Calculated properties

According to DFT (r2SCAN), Pd4Pt2B (space group Fddd) has a partial DOS of Pd 4d states at E_F per eV and Pd atom of 0.73, a partial DOS of Pt 5d states at E_F per eV and Pt atom of 0.94 and a partial DOS of B 2p states at E_F per eV and B atom of 0.070.
According to DFT (r2SCAN), MgPtAu (space group Cmcm) has a mean interband ε″ (800–2500 nm) of 29.
At the DFT (r2SCAN) level, Nb3Ru3Ge2Si (space group P31m) shows a V/N of 15.2 Å³ per atom.
According to r²SCAN+U+rVV10, TaVI6 (space group P-31m) has a V/N of 36.1 Å³ per atom.
According to DFT (r2SCAN), LaInPO (space group R-3m) has a principal component of the electric field gradient at the lanthanum site of 2.47 ×10²¹ V/m², an asymmetry parameter of the electric field gradient at La of 0.00, an unsigned quadrupole coupling constant (QCC) of La of 12.3 MHz, a highest zero-field quadrupole resonance frequency of the La nuclei of 2.64 MHz, a principal component of the electric field gradient at the indium site of -10.1 ×10²¹ V/m² and an asymmetry parameter of the electric field gradient at In of 0.00.
At the DFT (r2SCAN) level, In7Ga3Sn2 (space group P2/m) shows a partial DOS of In 5s states at E_F per eV and In atom of 0.11, a partial DOS of In 5p states at E_F per eV and In atom of 0.32, a partial DOS of Ga 4s states at E_F per eV and Ga atom of 0.069, a partial DOS of Ga 4p states at E_F per eV and Ga atom of 0.30, a partial DOS of Sn 5s states at E_F per eV and Sn atom of 0.080 and a partial DOS of Sn 5p states at E_F per eV and Sn atom of 0.34.
According to DFT (r2SCAN), MgAg2In (space group P4/mmm) has a principal component of the electric field gradient at the magnesium site of 0.47 ×10²¹ V/m², an asymmetry parameter of the electric field gradient at Mg of 0.00, an unsigned quadrupole coupling constant (QCC) of Mg of 2.26 MHz, a highest zero-field quadrupole resonance frequency of the Mg nuclei of 0.677 MHz, a principal component of the electric field gradient at the silver site of -2.84 ×10²¹ V/m² and an asymmetry parameter of the electric field gradient at Ag of 0.00.
According to DFT (r2SCAN), Hf2ZrFeCu2Al3 (space group Amm2) has a Bader partial charge averaged over Hf sites of 1.43 e, a Bader partial charge averaged over Zr sites of 1.44 e, a Bader partial charge averaged over Fe sites of -2.98 e, a Bader partial charge averaged over Cu sites of -2.21 e and a Bader partial charge averaged over Al sites of 1.03 e.
According to r²SCAN+rVV10, WMo3Se4S4 (space group P-6m2) has a distance to the convex hull of 29 meV per atom, an energy of cohesion of 4.95 eV per atom, a theoretical density of 6.56 g/cc and a formation enthalpy with spin-orbit coupling of -0.819 eV per atom.
At the r²SCAN with spin–orbit coupling level, C9H11IO3 (space group P-1) shows a r2SCAN-calculated gap including spin-orbit effects of 4.04 eV.
At the r²SCAN+rVV10 level, Rb3Tb2HoTe6 (space group C2/m) shows a V/N of 36.7 Å³ per atom.
At the DFT (r2SCAN) level, PbTaSe2 (space group P-6m2) shows a per-atom electron population of the occupied Pb(6s) states of 1.8, a mean energy of the filled lead 6s states measured from the Fermi level of -8.31 eV, a per-atom electron population of the occupied Pb(6p) states of 2.0, a per-atom electron population of the occupied Ta(5d) states of 4.0, a mean energy of the filled tantalum 5d states measured from the Fermi level of -2.82 eV and a per-atom electron population of the occupied Se(4p) states of 4.4.
According to DFT (r2SCAN), Ti2Ni2Sn (space group Cmmm) has a principal component of the electric field gradient at the titanium site of -2.16 ×10²¹ V/m², an asymmetry parameter of the electric field gradient at Ti of 0.69, an unsigned quadrupole coupling constant (QCC) of Ti of 12.9 MHz, a highest zero-field quadrupole resonance frequency of the Ti nuclei of 2.62 MHz, a principal component of the electric field gradient at the nickel site of 6.34 ×10²¹ V/m² and an asymmetry parameter of the electric field gradient at Ni of 0.41.
According to DFT (r2SCAN), Yb3O4Br (space group Cmcm) has a m_e* of 13.00 m_0.
At the DFT (r2SCAN) level, Ti4Rh7Si6 (space group Im-3m) shows an electronic DOS at the Fermi energy of 0.34 per eV per atom.
According to DFT (r2SCAN), MnP-type NiSi (space group Pnma) has a Bader partial charge averaged over Ni sites of -0.52 e and a Bader partial charge averaged over Si sites of 0.52 e.
At the r²SCAN+U level, Cs2NaUOF5 (space group I4mm) shows an average Bader volume per Cs atom of 33.5 Å³, an average Bader volume per Na atom of 8.4 Å³, an average Bader volume per U atom of 17.4 Å³, an average Bader volume per O atom of 17.9 Å³ and an average Bader volume per F atom of 16.5 Å³.
According to DFT (r2SCAN), Na2YPuS4 (space group P2/m) has a V/N of 23.3 Å³ per atom.
According to DFT (r2SCAN), Sc3ZnAl (space group Cmcm) has an ω_p of 2.81 eV, a root-mean-square Fermi velocity of 3.17 ×10⁵ m/s, a ρ_0 × λ of 22.1 ×10⁻¹⁶ Ω m², a plasma frequency along the direction where it is lowest of 2.17 eV, a maximum Drude plasma frequency of 3.09 eV and a ρ × λ (best axis) of 18.5 ×10⁻¹⁶ Ω m².
At the r²SCAN+rVV10 level, Pd3V2S8 (space group P-3m1) shows a VB1–VB2 splitting of 0.02 eV.
At the r²SCAN+rVV10 level, Na2C6O4Br2·4H2O (space group P-1) shows a first-order pressure coefficient of the electronic gap of -31.2 meV/GPa, a calculated V(dE_g/dV) of 0.75 eV, a calculated change in the smallest direct energy gap per unit volumetric strain of 0.73 eV and a hydrostatic bulk modulus of 24.0 GPa.
At the DFT (r2SCAN) level, NbRuZn4 (space group F-43m) shows a principal component of the electric field gradient at the niobium site of 0.00 ×10²¹ V/m², a principal component of the electric field gradient at the ruthenium site of 0.00 ×10²¹ V/m², a principal component of the electric field gradient at the zinc site of -0.47 ×10²¹ V/m², an asymmetry parameter of the electric field gradient at Zn of 0.00, an unsigned quadrupole coupling constant (QCC) of Zn of 1.39 MHz and a highest zero-field quadrupole resonance frequency of the Zn nuclei of 0.418 MHz.
At the DFT (r2SCAN) level, AuRhF5 (space group C2/c) shows an effective density of states in the valence band at 300 K of 6.5e+19 cm⁻³, a ΔE to next VB (same spin) of 0.12 eV and an E_VBM − E_VBM(opposite spin) of 0.07 eV.
According to r²SCAN with spin–orbit coupling, Fe10AlB3 (space group Fm-3m) has a net spin magnetization of 1.83 T.